{"compound": "Ba3Si6O9N4", "space_group": "P3", "system": "positive charge carriers (holes)", "method": "HSE06+SOC", "remark": "The holes are so heavy that they may hop rather than move in bands, which the calculation assumes", "highest power factor over relaxation time (300 K) [×10¹⁰ W/(m K² s)]": 10, "highest power factor over relaxation time (600 K) [×10¹⁰ W/(m K² s)]": 11, "highest power factor over relaxation time (900 K) [×10¹⁰ W/(m K² s)]": 10}
{"compound": "Mg4GeSi", "space_group": "P4/mmm", "system": "holes", "method": "r2SCAN+SOC", "remark": "The undoped crystal's own electrons and holes change the coefficient by 10 μV/K or more up to 10¹⁹ per cm³ at 600 K and up to 10²⁰ at 900 K, and the second set's often at heavier doping and lower temperature too. Those values hang on the gap, and on giving electrons and holes the same relaxation time. r2SCAN usually makes a gap too narrow. HSE06 gives these bands a gap of 0.39 eV", "highest power factor over relaxation time (300 K) [×10¹⁰ W/(m K² s)]": 19, "highest power factor over relaxation time (600 K) [×10¹⁰ W/(m K² s)]": 52, "highest power factor over relaxation time (900 K) [×10¹⁰ W/(m K² s)]": 92}
{"compound": "YMgCuP2", "space_group": "P3m1", "system": "positive charge carriers (holes)", "method": "HSE06+SOC", "highest power factor over relaxation time (300 K) [×10¹⁰ W/(m K² s)]": 6.2, "highest power factor over relaxation time (600 K) [×10¹⁰ W/(m K² s)]": 16, "highest power factor over relaxation time (900 K) [×10¹⁰ W/(m K² s)]": 33}
{"compound": "GaTiSbO6", "space_group": "P4_2nm", "system": "positive charge carriers (holes)", "method": "HSE06+SOC", "highest power factor over relaxation time (300 K) [×10¹⁰ W/(m K² s)]": 4.9, "highest power factor over relaxation time (600 K) [×10¹⁰ W/(m K² s)]": 13, "highest power factor over relaxation time (900 K) [×10¹⁰ W/(m K² s)]": 21}
{"compound": "ordered Hf0.75Ti0.25O2", "space_group": "I-42m", "system": "electron transport", "method": "r2SCAN+SOC", "highest power factor over relaxation time (300 K) [×10¹⁰ W/(m K² s)]": 9.4, "highest power factor over relaxation time (600 K) [×10¹⁰ W/(m K² s)]": 14, "highest power factor over relaxation time (900 K) [×10¹⁰ W/(m K² s)]": 15}
{"compound": "Y2MgTe4", "space_group": "C2/m", "system": "positive charge carriers (holes)", "method": "r2SCAN+SOC", "remark": "The undoped crystal's own electrons and holes change the coefficient by 10 μV/K or more up to 10¹⁸ per cm³ at 900 K, and the second set's often at heavier doping and lower temperature too. Those values hang on the gap, and on giving electrons and holes the same relaxation time. r2SCAN usually makes a gap too narrow. HSE06 gives these bands a gap of 1.25 eV", "highest power factor over relaxation time (300 K) [×10¹⁰ W/(m K² s)]": 5.8, "highest power factor over relaxation time (600 K) [×10¹⁰ W/(m K² s)]": 18, "highest power factor over relaxation time (900 K) [×10¹⁰ W/(m K² s)]": 31}
{"compound": "Ca5Si2N6", "space_group": "C2/c", "system": "electron transport", "method": "HSE06+SOC", "highest power factor over relaxation time (300 K) [×10¹⁰ W/(m K² s)]": 4.3, "highest power factor over relaxation time (600 K) [×10¹⁰ W/(m K² s)]": 13, "highest power factor over relaxation time (900 K) [×10¹⁰ W/(m K² s)]": 21}
{"compound": "Li6O(PO4)Br", "space_group": "F-43m", "system": "electrons", "method": "r2SCAN+SOC", "highest power factor over relaxation time (300 K) [×10¹⁰ W/(m K² s)]": 3.1, "highest power factor over relaxation time (600 K) [×10¹⁰ W/(m K² s)]": 8.5, "highest power factor over relaxation time (900 K) [×10¹⁰ W/(m K² s)]": 15}
{"compound": "Ta2PdSe2S4", "space_group": "C2/m", "system": "electron transport", "method": "r2SCAN+SOC", "remark": "The undoped crystal's own electrons and holes change the coefficient by 10 μV/K or more up to 10²¹ per cm³ at 300 K, up to 10²¹ at 600 K and up to 10²¹ at 900 K, and the second set's often at heavier doping and lower temperature too. Those values hang on the overlap, and on giving electrons and holes the same relaxation time. r2SCAN can close a real gap. HSE06 gives these bands no gap", "highest power factor over relaxation time (300 K) [×10¹⁰ W/(m K² s)]": 2.7, "highest power factor over relaxation time (600 K) [×10¹⁰ W/(m K² s)]": 3.4, "highest power factor over relaxation time (900 K) [×10¹⁰ W/(m K² s)]": 3.5}
{"compound": "Ag2BeGeSe4", "space_group": "I-4", "system": "electron transport", "method": "r2SCAN+SOC", "highest power factor over relaxation time (with a coefficient of at least 100 microvolt per K, 300 K) [×10¹⁰ W/(m K² s)]": 1.5, "highest power factor over relaxation time (with a coefficient of at least 100 microvolt per K, 600 K) [×10¹⁰ W/(m K² s)]": 13}
{"compound": "PdSeO3", "space_group": "P2_1/m", "system": "electron transport", "method": "HSE06+SOC", "highest power factor over relaxation time (with a coefficient of at least 100 microvolt per K, 300 K) [×10¹⁰ W/(m K² s)]": 8.6}
{"compound": "BaCa2In6O12", "space_group": "P-6", "system": "positive charge carriers (holes)", "method": "HSE06+SOC", "highest power factor over relaxation time (300 K) [×10¹⁰ W/(m K² s)]": 15, "highest power factor over relaxation time (600 K) [×10¹⁰ W/(m K² s)]": 18, "highest power factor over relaxation time (900 K) [×10¹⁰ W/(m K² s)]": 20}